DFT results

[rev-vdW-DF2//r²SCAN+rVV10] fluorinated monoclinic ZrO2(-111), with 18.0 F per nm², reaction Zr* + 4 F* + 3 H(Me2amd)(g) → Zr vacancy + ZrF(Me2amd)3(g) + 3 HF(g) (Me2amd = N,N'-dimethylacetamidinate) at a top Zr atom (originally bonded to 6 F; already out on the surface, 6.4 Å from its lattice site), in a rebuilt form of the surface, 1.33 nm² cell (remark: r2SCAN+rVV10 missed its lab check on which materials etch; the surface has many rebuilt forms, and lower ones may exist; the surface is metastable, as it has a lower form): energy change of the overall reaction per etched atom = 3.49 eV
[r²SCAN+rVV10] α-AlF3 (01-12) surface with one additional AlF3 unit on it, reaction Al* + 3 F* + 2 H2O(g) → AlF(OH)2(g) + 2 HF(g) at the added Al atom (originally bonded to 5 F), surface area of 1.92 nm² per cell (remark: this method missed its lab check on which materials etch): energy change of the overall reaction per etched atom = 4.45 eV